{"compound": "gaseous VH", "system": "name: vanadium monohydride", "method": "ωB97M-V//ωB97X-D3(BJ)", "V 4s share of the extra electron's orbital in the relaxed anion [%]": 59, "H 1s share of the extra electron's orbital in the relaxed anion [%]": 11, "share of the extra electron's orbital in the relaxed anion that lies outside the free atoms' occupied shells [%]": 26, "root-mean-square radius of the extra electron's orbital in the relaxed anion [Å]": 2.8}
{"compound": "gaseous VO(OiPr)", "system": "name: isopropoxooxovanadium", "method": "ωB97M-V//ωB97X-D3(BJ)", "V 4s share of the extra electron's orbital in the relaxed anion [%]": 55, "V 3d share of the extra electron's orbital in the relaxed anion [%]": 26, "O 2p share of the extra electron's orbital in the relaxed anion [%]": 7, "share of the extra electron's orbital in the relaxed anion that lies outside the free atoms' occupied shells [%]": 12, "root-mean-square radius of the extra electron's orbital in the relaxed anion [Å]": 1.9}